DFT results

With DFT (r2SCAN), we obtain for Au3AgLa6 [P2_1/m] a Drude plasma energy ħΩ_p of 1.78 eV, a √⟨v_F²⟩ of 2.06 ×10⁵ m/s, a figure of merit ρ0λ of 35.3 ×10⁻¹⁶ Ω m², a smallest principal plasma frequency of 1.73 eV, a largest principal plasma frequency of 1.82 eV and a ρ0λ along the best axis of 33.1 ×10⁻¹⁶ Ω m². With DFT (r2SCAN), we obtain for Zn5Ni2 [P4/mbm] an absorptive part of the interband relative permittivity at 0.5 eV of 30, an absorptive part of the interband relative permittivity at 0.75 eV of 19, an absorptive part of the interband relative permittivity at 1 eV of 11, an absorptive part of the interband relative permittivity at 1.25 eV of 8.7, an absorptive part of the interband relative permittivity at 1.5 eV of 8.6 and an absorptive part of the interband relative permittivity at 2 eV of 14. Calculations on AgBa8As5 [I-4] with r²SCAN+rVV10 yield a per-atom electron population of the occupied Ba(5p) states of 6.0, a barycentre of the filled part of the Ba 5p band referenced to the valence band edge Ev of -13.07 eV, a per-atom electron population of the occupied Ag(4d) states of 9.9, a barycentre of the filled part of the Ag 4d band referenced to the valence band edge Ev of -4.42 eV, a per-atom electron population of the occupied As(4s) states of 1.8 and a barycentre of the filled part of the As 4s band referenced to the valence band edge Ev of -8.68 eV. With DFT (r2SCAN), we obtain for OsPaPO [P4/nmm] a ⟨V_Bader⟩(Pa) of 17.4 Å^3, a ⟨V_Bader⟩(Os) of 16.3 Å^3, a ⟨V_Bader⟩(P) of 15.5 Å^3 and a ⟨V_Bader⟩(O) of 11.1 Å^3. Calculations on Ba4Te3S [P2/c] with r²SCAN+rVV10 yield a Pugh's ratio B/G of 1.74, a speed of longitudinal sound waves of 3.53 km/s, a speed of sound (transverse waves) of 2.02 km/s, a vm of 2.24 km/s, a θ_Debye of 194 K and a κph,min of 0.36 W/(m K). Calculations on Ca2Pt7ZnP3 [I-4m2] with DFT (r2SCAN) yield an electronic DOS at the Fermi energy of 0.29 per eV per atom. With r²SCAN + SOC, we obtain for CrAu6Al2 [Fmmm] an anisotropy constant K of 3.38 MJ/m³ and an E_MAE of 3.1 meV per magnetic atom. With DFT (r2SCAN), we obtain for Sn3Rh7 [C2/m] an ε′(633 nm) of -6.0 and a dielectric loss factor ε″ at 633 nm wavelength of 31. Calculations on CaTlRb2Cl5 [P4/mmm] with r²SCAN+rVV10 yield a me* (∥ ab) of 0.47 m_e. Calculations on Fe4Zn3Bi6O24 [P-1] with r²SCAN+U shifted to the HSE06 gap yield a RI at 589 nm (40° from the c axis) of 2.86, an index of refraction at 36° to the b-axis for a wavelength of 589 nm of 2.93 and a refractive index for 589 nm light polarised at an angle of 46° to the a-axis of 3.08. With r²SCAN+U, we obtain for FeZnLiNa3O6 [C2] a spacing between the uppermost valence band and the next one of like spin of 0.06 eV. With r²SCAN+rVV10, we obtain for Sr3Ca2Sb3 [P63/mcm] a Ca quadrupolar coupling magnitude of 0.261 MHz, a highest zero-field quadrupole resonance frequency of the Ca nuclei of 0.056 MHz, a Vzz at the Sb nucleus of -8.57 ×10²¹ V/m², a ηQ(Sb) of 0.16, a Sb quadrupolar coupling magnitude of 113 MHz and a highest zero-field quadrupole resonance frequency of the Sb nuclei of 33.6 MHz. With r²SCAN+U, we obtain for CoLa2GeO6 [R-3] a Vzz at the La nucleus of 9.82 ×10²¹ V/m², a ηQ(La) of 0.00, a La quadrupolar coupling magnitude of 48.9 MHz, a highest zero-field quadrupole resonance frequency of the La nuclei of 10.5 MHz, a Vzz at the Co nucleus of 10.2 ×10²¹ V/m² and a ηQ(Co) of 0.02. With DFT (r2SCAN), we obtain for Mg4PdPt2 [R-3m] an atomic volume of 17 Å3/atom. Calculations on AgIn3As2Te2 [P-4m2] with HSE06 + SOC yield an electron effective mass of 0.05 m_e. Measurements on FeF3 (hexagonal) find a density of 3.52 g/cm³. With r²SCAN+U+rVV10, we obtain for FeF3 [R-3] a formation energy relative to the convex hull of 124 meV/atom and a density ρ of 3.52 g/cm3.